First-principles data

| formula | space group | experimental value | theory | modulus of rigidity [GPa] | E-modulus [GPa] | negative ratio of transverse to axial strain | theoretical density [g/cc] | modulus of hydrostatic compression [GPa] | universal anisotropy index A^U |
|---|---|---|---|---|---|---|---|---|---|
| LaAg5F8 | I-4m2, No. 119 | - | r2SCAN meta-GGA | 8.7 | 25.2 | 0.44 | 6.45 | 73.1 | 1.9 |
| Y6MgSn2S14 | P3 | - | r2SCAN meta-GGA | 32.1 | 82.4 | 0.29 | 4.06 | 63.7 | 0.22 |
| Zr3IrPd2 | Cmmm, No. 65 | - | r2SCAN meta-GGA | 26.2 | 74.6 | 0.42 | 10.2 | 155 | 1.1 |
| potassium hyperoxide | P2_1/c, No. 14 | KO2 (I4/mmm): density = 2.1 g/cm³ | r2SCAN meta-GGA | 13.0 | 33.5 | 0.29 | 2.34 | 26.7 | 1.9 |
| C5H13ClN2O2 | P2_1, No. 4 | - | r2SCAN+rVV10 | 9.5 | 25.2 | 0.32 | 1.46 | 23.3 | 0.33 |
| CuC2N8·H2O | C2/c | - | r2SCAN meta-GGA | 20.6 | 54.7 | 0.33 | 2.49 | 31.6 | 5.5 |
| LaAg4Ga2 | Cmmm, No. 65 | - | r2SCAN meta-GGA | 30.9 | 82.7 | 0.34 | 8.40 | 85.5 | 0.98 |
| hulsite (Fe3O2(BO3)) | - | Fe3O2(BO3) (paigeite, Pbam): density = 4.7 g/cm³ | r2SCAN+U | 62.4 | 167 | 0.34 | 4.75 | 173 | 1.1 |
| Ta4CrMn3 | P4/mmm, No. 123 | - | r2SCAN meta-GGA | 120 | 308 | 0.29 | 13.7 | 240 | 0.35 |
| HgBeTe2 | Pmc2_1, No. 26 | - | r2SCAN+rVV10 | 23.2 | 60.5 | 0.30 | 6.92 | 50.5 | 0.29 |
| Y4RhGa | C2/c, No. 15 | - | r2SCAN meta-GGA | 21.5 | 56.8 | 0.32 | 5.54 | 52.4 | 2.4 |
| Y4Rh3Pd | P4/mmm, No. 123 | - | r2SCAN meta-GGA | 33.3 | 90.8 | 0.36 | 7.89 | 111 | 0.04 |